Calculated properties

We ran r2SCAN+rVV10 on monoclinic Hf$_{0.5}$Zr$_{0.5}$O$_{2}$, space group P21/c, with Ge substituted on 6.25% of the cation sublattice (clamped to the polar phase's (001) plane at 0% biaxial strain, in its own lowest orientation, one quasi-random Hf15Zr15Ge2O64 cell) and found that its mean Bader charge of Ge is 2.51 e, its mean Bader charge of Hf is 2.72 e, its mean Bader charge of Zr is 2.68 e and its mean Bader charge of O is -1.34 e.

We ran r2SCAN+rVV10 on ZrO$_{2}$:Ge (Pca2₁, Ge on 6.25% of cation sites) ((111) film at +1% biaxial strain, one quasi-random Zr30Ge2O64 cell) and found that its mean Bader charge of Ge is 2.52 e, its mean Bader charge of Zr is 2.69 e and its mean Bader charge of O is -1.34 e.